Computed values

chalcopyrite AgInTe2 by OFR2 -> formation energy from the elements -0.3 eV per atom; vs experimental value: formation enthalpy = -123 kJ/mol